Computed values

r²SCAN predicts that monoclinic STa$_6$ (calculated at 600 K) has a median free path (heat carriers) of 28 nm, a median speed (heat carriers) of 2.1 km/s and a median lifetime (heat carriers) of 13 ps.

r²SCAN gives SrCdOS in P63mc (at 300 K) a median free path (heat carriers) of 23 nm, a median speed (heat carriers) of 2.3 km/s and a median lifetime (heat carriers) of 10 ps.

r²SCAN gives Cu2MgSiSe2S2 in C2 (at 600 K) a median free path (heat carriers) of 54 nm, a median speed (heat carriers) of 2.6 km/s and a median lifetime (heat carriers) of 20 ps.

r²SCAN predicts that orthorhombic lithium magnesium nitride (calculated at 300 K) has a median free path (heat carriers) of 25 nm, a median speed (heat carriers) of 5.6 km/s and a median lifetime (heat carriers) of 3.6 ps.

r²SCAN gives SrAg2O4 in I41/a (at 600 K) a median free path (heat carriers) of 34 nm, a median speed (heat carriers) of 2.7 km/s and a median lifetime (heat carriers) of 12 ps.

r²SCAN gives rhombohedral barium aluminum ruthenium oxide Ba$_2$AlRuO$_6$ in #166 (calculated at 300 K) a median free path (heat carriers) of 32 nm, a median speed (heat carriers) of 2.9 km/s and a median lifetime (heat carriers) of 11 ps.

r2SCAN+rVV10 predicts that Rb3KS2 in P-4m2 (at 300 K) has a median free path (heat carriers) of 31 nm, a median speed (heat carriers) of 1.7 km/s and a median lifetime (heat carriers) of 16 ps.

r2SCAN+U predicts that tetragonal trimanganese tetraoxide in #141 (calculated at 300 K) has a median free path (heat carriers) of 59 nm, a median speed (heat carriers) of 3.3 km/s and a median lifetime (heat carriers) of 14 ps.

r²SCAN predicts that Ca2BiTaO6 in Cmc21 (at 300 K) has a median free path (heat carriers) of 5.6 nm, a median speed (heat carriers) of 2.1 km/s and a median lifetime (heat carriers) of 2.2 ps.

r²SCAN predicts that wurtzite beryllium sulfide in #186 (calculated at 600 K) has a median free path (heat carriers) of 53 nm, a median speed (heat carriers) of 4.8 km/s and a median lifetime (heat carriers) of 9.0 ps.

r²SCAN gives hexagonal gallium iodate in #173 (calculated at 600 K) a median free path (heat carriers) of 9.6 nm, a median speed (heat carriers) of 1.9 km/s and a median lifetime (heat carriers) of 4.6 ps.

r²SCAN predicts that Sr2LaCu2GaO7 in Ima2 (at 300 K) has a median free path (heat carriers) of 13 nm, a median speed (heat carriers) of 2.6 km/s and a median lifetime (heat carriers) of 5.8 ps.

r2SCAN+rVV10 predicts that trigonal Ba$_3$STe$_2$ in #164 (calculated at 600 K) has a median free path (heat carriers) of 11 nm, a median speed (heat carriers) of 1.6 km/s and a median lifetime (heat carriers) of 6.4 ps.

r²SCAN gives CsNaHfO3 in Cmcm (at 300 K) a median free path (heat carriers) of 22 nm, a median speed (heat carriers) of 2.1 km/s and a median lifetime (heat carriers) of 12 ps.

r²SCAN predicts that cubic CaCu$_3$Ga$_2$O$_{12}$Ta$_2$ in #201 (calculated at 600 K) has a median free path (heat carriers) of 25 nm, a median speed (heat carriers) of 3.4 km/s and a median lifetime (heat carriers) of 6.4 ps.

r²SCAN predicts that monoclinic samarium hydroxide sulfate in #14 (calculated at 300 K) has a median free path (heat carriers) of 17 nm, a median speed (heat carriers) of 2.9 km/s and a median lifetime (heat carriers) of 5.1 ps.

r²SCAN gives Mn5Ge3 in P63/mcm (at 600 K) a median free path (heat carriers) of 4.4 nm, a median speed (heat carriers) of 2.4 km/s and a median lifetime (heat carriers) of 2.2 ps.

r²SCAN predicts that rhombohedral scandium(III) sulfide in #148 (calculated at 600 K) has a median free path (heat carriers) of 20 nm, a median speed (heat carriers) of 3.4 km/s and a median lifetime (heat carriers) of 5.0 ps.

r²SCAN predicts that delafossite silver aluminate in #166 (calculated at 300 K) has a median free path (heat carriers) of 48 nm, a median speed (heat carriers) of 5.2 km/s and a median lifetime (heat carriers) of 10 ps.

r2SCAN+rVV10 gives tetragonal As$_4$CdIn$_2$Si in #121 (calculated at 300 K) a median free path (heat carriers) of 200 nm, a median speed (heat carriers) of 2.2 km/s and a median lifetime (heat carriers) of 85 ps.

r²SCAN gives orthorhombic barium scandium oxide Ba$_2$Sc$_2$O$_5$ in #62 (calculated at 300 K) a median free path (heat carriers) of 44 nm, a median speed (heat carriers) of 2.8 km/s and a median lifetime (heat carriers) of 12 ps.

r²SCAN gives orthorhombic F$_2$Ga$_2$GeO$_4$ in #62 (calculated at 600 K) a median free path (heat carriers) of 45 nm, a median speed (heat carriers) of 3.5 km/s and a median lifetime (heat carriers) of 9.7 ps.

r²SCAN predicts that In2TiO5 in Pnma (at 600 K) has a median free path (heat carriers) of 20 nm, a median speed (heat carriers) of 3.3 km/s and a median lifetime (heat carriers) of 5.1 ps.

r²SCAN gives orthorhombic strontium scandate in #63 (calculated at 600 K) a median free path (heat carriers) of 12 nm, a median speed (heat carriers) of 3.8 km/s and a median lifetime (heat carriers) of 3.0 ps.